Computed values

fluorinated β-Ga2O3 (010) surface with an F coverage of 11.6 nm⁻², reaction Ga(CH3)* + F* + CH4(g) → Ga(CH3)2* + HF(g) at a top Ga atom (originally bonded to 3 F and 2 O), 1.37 nm² cell | HSE06-D3(BJ)//r²SCAN+rVV10 (remark: not checked against measurements; a state may be metastable; the surface is metastable, as it has a lower form) | reaction energy of the ligand's uptake 1.94 eV
the gas-phase dissociation SiHBr⁻ → SiBr + H⁻ | ωB97M-V//ωB97X-D3(BJ) (remark: not checked against measurements) | dissociation energy at 0 K 3.55 eV